First-principles data

We ran HSE06 on r²SCAN geometries on a Zn atom (bonded to 4 O; 3.46 Å from the defect) at an O vacancy (charge +2; the missing O was bonded to 1 Ga and 2 Zn; nearest metals Zn at 1.8 Å, Ga at 1.9 Å, Zn at 2.2 Å, Ga at 3.1 Å and Zn at 3.4 Å) in amorphous Ga-Zn-O with Ga:Zn = 1:2 (remark: such values missed their lab check; a learned potential made the glass; includes a lasting rearrangement of the glass; the sign means little, as η is near 1) and found that its quadrupole coupling C_Q of ⁶⁷Zn is -14.2 MHz.
When a Zn atom (bonded to 4 O and 1 H; to 4 O without the defect; 1.87 Å from the defect) at an O vacancy with one H 2.1 Å away (charge -1; as H on metal; the missing O was bonded to 1 Ga and 3 Zn; the metals nearest to the vacant site are Ga at 1.5 Å, Zn at 1.7 Å, Zn at 1.8 Å, Zn at 2.0 Å and Zn at 3.3 Å) in a-In–Ga–Zn–O with cation ratio In:Ga:Zn = 1:1:2 is calculated with HSE06 on r²SCAN geometries (remark: such values missed their lab check; a learned potential made the glass; it may ionize in a larger cell; metals trap two of the electrons, and in HSE06 such forms are almost never as stable as charge +1), the quadrupole coupling C_Q of ⁶⁷Zn is -11.8 MHz.
When a Zn atom (bonded to 4 O; 3.77 Å from the defect) at an O vacancy holding one H (charge +1; as H on metal; the missing O was bonded to 5 Zn; nearest metals Zn at 2.1 Å, Zn at 2.1 Å, Zn at 2.4 Å, Zn at 2.4 Å and Zn at 2.8 Å) in amorphous Ga-Zn oxide (Ga:Zn = 1:5) is calculated with LAK on r²SCAN geometries (remark: such values missed their lab check; a learned potential made the glass), the quadrupole coupling C_Q of ⁶⁷Zn is -19.5 MHz.
When a Zn atom (bonded to 4 O; 2.60 Å from the defect) at interstitial H (charge -1; as a hydroxyl; nearest metals Zn at 2.5 Å, Zn at 2.6 Å, Ga at 2.6 Å, Zn at 2.7 Å and Zn at 3.0 Å) in amorphous In-Ga-Zn oxide (In:Ga:Zn = 5:1:6) is calculated with r²SCAN (remark: such values missed their lab check; a learned potential made the glass; it may ionize in a larger cell; metals trap two of the electrons, and in HSE06 such forms are almost never as stable as charge +1; includes a lasting rearrangement of the glass), the quadrupole coupling C_Q of ⁶⁷Zn is 19.6 MHz and the field-gradient asymmetry η is 0.37.
We ran r²SCAN on a Zn atom (bonded to 3 O; to 4 O without the defect; 3.25 Å from the defect) at interstitial H (charge -1; as a hydroxyl; nearest metals In at 2.2 Å, In at 2.5 Å, Zn at 2.5 Å, In at 2.9 Å and Zn at 3.2 Å) in amorphous In-Zn-O with In:Zn = 2:1 (remark: such values missed their lab check; a learned potential made the glass; it may ionize in a larger cell; metals trap two of the electrons, and in HSE06 such forms are almost never as stable as charge +1) and found that its quadrupole coupling C_Q of ⁶⁷Zn is 49.1 MHz and its field-gradient asymmetry η is 0.33.
We ran r²SCAN on a Zn atom (bonded to 4 O; 3.04 Å from the defect) at two interstitial H from a split H2 (charge 0; as one H on metal and a hydroxyl; the metals nearest to either H are Zn at 1.6 Å, Zn at 1.7 Å, Zn at 2.5 Å, Zn at 2.5 Å and In at 2.7 Å) in amorphous In-Zn-O with In:Zn = 1:3 (remark: such values missed their lab check; a learned potential made the glass; includes a lasting rearrangement of the glass) and found that its quadrupole coupling C_Q of ⁶⁷Zn is 11.4 MHz and its field-gradient asymmetry η is 0.51.
When a Zn atom (bonded to 4 O; 3.78 Å from the defect) at an O vacancy (charge +2; the missing O was bonded to 2 Ga and 1 Zn; nearest metals Ga at 3.0 Å, Zn at 3.0 Å, Ga at 3.0 Å, Ga at 3.0 Å and Ga at 3.7 Å) in amorphous Ga-Zn-O with Ga:Zn = 1:1 is calculated with HSE06 on r²SCAN geometries (remark: such values missed their lab check; a learned potential made the glass; includes a lasting rearrangement of the glass), the quadrupole coupling C_Q of ⁶⁷Zn is 13.9 MHz.
When a Zn atom (bonded to 4 O at 1.95 to 2.00 Å) in a-In–Ga–Zn–O with cation ratio In:Ga:Zn = 2:1:2 (defect-free, quenched sample 7) is calculated with r²SCAN (remark: such values missed their lab check; a learned potential made the glass; the sign means little, as η is near 1), the quadrupole coupling C_Q of ⁶⁷Zn is 12.5 MHz and the field-gradient asymmetry η is 0.91.
When a Zn atom (bonded to 4 O; to 5 O without the defect; 2.99 Å from the defect) at an O vacancy holding one H (charge +1; as H on metal; the missing O was bonded to 2 In and 2 Zn; nearest metals Zn at 2.0 Å, In at 2.3 Å, In at 2.3 Å, Zn at 3.0 Å and Zn at 3.1 Å) in amorphous In-Ga-Zn oxide (In:Ga:Zn = 2:1:3) is calculated with HSE06 on r²SCAN geometries (remark: such values missed their lab check; a learned potential made the glass), the quadrupole coupling C_Q of ⁶⁷Zn is -17.2 MHz.
When a Zn atom (bonded to 5 O; 2.66 Å from the defect) at an O vacancy holding two H (charge +2; as one H on metal and a hydroxyl; the missing O was bonded to 3 Ga and 1 Zn; nearest metals Ga at 1.8 Å, Ga at 2.0 Å, Ga at 2.4 Å, Zn at 2.7 Å and Ga at 3.5 Å) in a-In–Ga–Zn–O with cation ratio In:Ga:Zn = 1:4:1 is calculated with r²SCAN (remark: such values missed their lab check; a learned potential made the glass), the quadrupole coupling C_Q of ⁶⁷Zn is -28.7 MHz and the field-gradient asymmetry η is 0.67.
We ran HSE06 on r²SCAN geometries on a Zn atom (bonded to 5 O at 1.98 to 2.15 Å) in a-In–Ga–Zn–O with cation ratio In:Ga:Zn = 5:1:3 (defect-free, quenched sample 5) (remark: such values missed their lab check; a learned potential made the glass) and found that its quadrupole coupling C_Q of ⁶⁷Zn is 22.0 MHz.
We ran r²SCAN on a Zn atom (bonded to 4 O at 1.92 to 2.06 Å) in amorphous Ga-Zn-O with Ga:Zn = 2:1 (defect-free, quenched sample 7) (remark: such values missed their lab check; a learned potential made the glass) and found that its quadrupole coupling C_Q of ⁶⁷Zn is 16.6 MHz and its field-gradient asymmetry η is 0.37.
We ran HSE06 on r²SCAN geometries on a Zn atom (bonded to 4 O at 1.88 to 2.11 Å) in amorphous In-Zn oxide (In:Zn = 1:2) (defect-free, quenched sample 3) (remark: such values missed their lab check; a learned potential made the glass) and found that its quadrupole coupling C_Q of ⁶⁷Zn is -27.7 MHz.
When a Zn atom (with a share of the trapped electrons; neighbours O at 1.98, 2.04 and 2.13 Å; nearest metal Ga at 2.56 Å; 1.64 Å from the defect) at an O vacancy with one H 2.1 Å away (charge -1; as H on metal; the missing O was bonded to 1 Ga and 2 Zn; the metals nearest to the vacant site are Ga at 1.5 Å, Zn at 1.6 Å, Zn at 1.9 Å, Ga at 3.3 Å and Zn at 3.4 Å) in amorphous In-Ga-Zn oxide (In:Ga:Zn = 1:1:4) is calculated with r²SCAN (remark: such values missed their lab check; a learned potential made the glass; it may ionize in a larger cell; metals trap two of the electrons, and in HSE06 such forms are almost never as stable as charge +1), the quadrupole coupling C_Q of ⁶⁷Zn is -18.3 MHz and the field-gradient asymmetry η is 0.82.
When a Zn atom (bonded to 4 O; 2.43 Å from the defect) at an O vacancy (charge +2; the missing O was bonded to 1 Ga and 2 Zn; nearest metals Zn at 2.3 Å, Zn at 2.4 Å, Zn at 2.9 Å, Ga at 3.0 Å and Ga at 3.1 Å) in a-In–Ga–Zn–O with cation ratio In:Ga:Zn = 1:3:6 is calculated with LAK on r²SCAN geometries (remark: such values missed their lab check; a learned potential made the glass; includes a lasting rearrangement of the glass), the quadrupole coupling C_Q of ⁶⁷Zn is 38.1 MHz.
When a Zn atom (neighbours O at 1.92, 1.94 and 2.14 Å; H at 1.62 Å; nearest metal Zn at 2.66 Å; 1.62 Å from the defect) at interstitial H (charge -1; as H on metal; nearest metals Zn at 1.6 Å, Zn at 1.9 Å, Zn at 2.1 Å, Zn at 3.0 Å and Zn at 3.1 Å) in amorphous In-Zn-O with In:Zn = 1:5 is calculated with r²SCAN (remark: such values missed their lab check; a learned potential made the glass; usually not the lowest form at this charge), the quadrupole coupling C_Q of ⁶⁷Zn is 26.4 MHz and the field-gradient asymmetry η is 0.31.
When a Zn atom (bonded to 4 O; 3.06 Å from the defect) at an O vacancy holding one H (charge -1; as H on metal; the missing O was bonded to 3 In; nearest metals In at 1.7 Å, In at 1.8 Å, In at 2.2 Å, Zn at 3.1 Å and In at 3.2 Å) in amorphous InGaZnO4 (a-InGaZnO4) is calculated with HSE06 on r²SCAN geometries (remark: such values missed their lab check; a learned potential made the glass; it may ionize in a larger cell; metals trap two of the electrons, and in HSE06 such forms are almost never as stable as charge +1), the quadrupole coupling C_Q of ⁶⁷Zn is 28.1 MHz.
When a Zn atom (bonded to 4 O; 3.18 Å from the defect) at an O vacancy holding one H (charge +1; as H on metal; the missing O was bonded to 1 In, 1 Ga and 1 Zn; nearest metals Ga at 1.7 Å, In at 2.0 Å, Zn at 3.2 Å, Ga at 3.2 Å and In at 3.7 Å) in a-In–Ga–Zn–O with cation ratio In:Ga:Zn = 3:2:1 is calculated with LAK on r²SCAN geometries (remark: such values missed their lab check; a learned potential made the glass; includes a lasting rearrangement of the glass), the quadrupole coupling C_Q of ⁶⁷Zn is 24.9 MHz.
We ran r²SCAN on a Zn atom (neighbours O at 1.87, 1.94, 1.98 and 2.01 Å; nearest metal In at 3.05 Å; 2.19 Å from the defect) at an O vacancy (charge +2; the missing O was bonded to 2 In, 1 Ga and 1 Zn; nearest metals Zn at 2.2 Å, Ga at 2.3 Å, In at 2.5 Å, In at 2.5 Å and Ga at 3.2 Å) in amorphous In-Ga-Zn oxide (In:Ga:Zn = 4:1:1) (remark: such values missed their lab check; a learned potential made the glass; includes a lasting rearrangement of the glass) and found that its quadrupole coupling C_Q of ⁶⁷Zn is -20.7 MHz and its field-gradient asymmetry η is 0.80.
When a Zn atom (bonded to 5 O at 1.92 to 2.14 Å) in amorphous In-Zn-O with In:Zn = 5:1 (defect-free, quenched sample 7) is calculated with r²SCAN (remark: such values missed their lab check; a learned potential made the glass; the sign means little, as η is near 1), the quadrupole coupling C_Q of ⁶⁷Zn is -22.4 MHz and the field-gradient asymmetry η is 0.95.
We ran HSE06 on r²SCAN geometries on a Zn atom (bonded to 4 O; to 5 O without the defect; 3.23 Å from the defect) at an O vacancy with one H 4.2 Å away (charge +1; as H on metal; the missing O was bonded to 3 In and 1 Zn; the metals nearest to the vacant site are In at 2.0 Å, In at 2.3 Å, In at 2.5 Å, Zn at 2.6 Å and Zn at 2.6 Å) in amorphous In-Zn-O with In:Zn = 1:1 (remark: such values missed their lab check; a learned potential made the glass) and found that its quadrupole coupling C_Q of ⁶⁷Zn is -22.0 MHz.
We ran HSE06 on r²SCAN geometries on a Zn atom (bonded to 4 O; 2.53 Å from the defect) at an O vacancy with one H 2.6 Å away (charge -1; as H on metal; the missing O was bonded to 1 Ga and 3 Zn; the metals nearest to the vacant site are Ga at 1.5 Å, Zn at 1.7 Å, Zn at 1.8 Å, Zn at 3.0 Å and Ga at 3.3 Å) in amorphous In-Ga-Zn oxide (In:Ga:Zn = 1:3:2) (remark: such values missed their lab check; a learned potential made the glass; metals trap two of the electrons, and in HSE06 such forms are almost never as stable as charge +1; the sign means little, as η is near 1) and found that its quadrupole coupling C_Q of ⁶⁷Zn is 22.1 MHz.
We ran r²SCAN on a Zn atom (bonded to 4 O; 3.79 Å from the defect) at an O vacancy (charge +2; the missing O was bonded to 2 Ga and 1 Zn; nearest metals Ga at 1.6 Å, Ga at 2.4 Å, Zn at 2.8 Å, Ga at 3.4 Å and Ga at 3.6 Å) in amorphous Ga-Zn-O with Ga:Zn = 5:1 (remark: such values missed their lab check; a learned potential made the glass) and found that its quadrupole coupling C_Q of ⁶⁷Zn is 11.0 MHz and its field-gradient asymmetry η is 0.71.
When a Zn atom (bonded to 4 O; 2.95 Å from the defect) at interstitial H (charge -1; as a hydroxyl; nearest metals In at 2.6 Å, In at 2.6 Å, In at 2.8 Å, In at 2.9 Å and Zn at 2.9 Å) in amorphous In-Ga-Zn oxide (In:Ga:Zn = 10:1:1) is calculated with LAK on r²SCAN geometries (remark: such values missed their lab check; a learned potential made the glass; metals trap two of the electrons, and in HSE06 such forms are almost never as stable as charge +1; includes a lasting rearrangement of the glass), the quadrupole coupling C_Q of ⁶⁷Zn is 29.6 MHz.